Computed values

According to DFT-r2SCAN, Th2RhP (Cmcm) has a modulus of rigidity (G) of 32 GPa and a tensile modulus of 88 GPa.
At the DFT-r2SCAN level, Sc2WC2 (C2/c) shows a formation energy per atom of -0.57 eV atom⁻¹.